Calculated properties

- TiHf2Se6 in R-3: rVV10 Hill-averaged shear modulus G_H 22.92 GPa, Young's modulus (Voigt–Reuss–Hill average) 56.84 GPa, stiffness matrix element C11 109.3 GPa, stiffness matrix element C12 24.89 GPa, stiffness matrix element C13 12.98 GPa, stiffness matrix element C33 43.52 GPa